| compound | system | theory | remark | Ru–Cl distance in the transition state, breaking bond [Å] | modulus of the imaginary harmonic frequency of the transition structure on a rigid slab [cm-1] | net adsorbate charge at the transition state from Bader analysis [e] | ΔZPE‡ (forward) [eV] |
|---|---|---|---|---|---|---|---|
| the reaction RuCl2(CO)3* → RuCl(CO)3* + Cl* on Al-terminated RuAl(100) precovered with 3.7 Cl per nm² | 1.07 nm² cell | rev-vdW-DF2 | the barrier may be too high, as the path starts above the reactants' lowest state; the search may have missed a lower arrangement of the layer | 3.14 | 11 | -2.36 | -0.02 |